Calculated properties

monoclinic HfPt2Se2S3Te [Cm, monoclinic] | r2SCAN+D3(BJ) | heat of formation -0.77 eV/atom
monoclinic Mg3Zn3S2Se3Te [Pm, monoclinic] | LAK (remark: doubtful: it includes the strain energy of another functional's geometry) | heat of formation -1.14 eV/atom
zinc-blende AlAs [F-43m] | PBE+D4 (remark: doubtful: it includes the strain energy of another functional's geometry) | heat of formation -0.41 eV/atom; vs measured: formation enthalpy = -116.3 kJ/mol (298.15 K)
monoclinic Sc4AlInN6 [C2/m, monoclinic] | PW91 (remark: doubtful: it includes the strain energy of another functional's geometry) | heat of formation -1.61 eV/atom